Calculated properties

According to DFT (PBE), TaW3N4 (tantalum tungsten nitride) [Amm2] (-1% equibiaxial strain in (001)) has an atomic volume of 10.4 Å³ per atom.